Computed values

Formula	Symmetry	Method	Remark	Highest zone-center phonon [cm-1]
Ta6GaSi	Pm-3	HSE	without LO-TO splitting	235
BaAg3Ge	I4mm	r²SCAN	without LO-TO splitting	186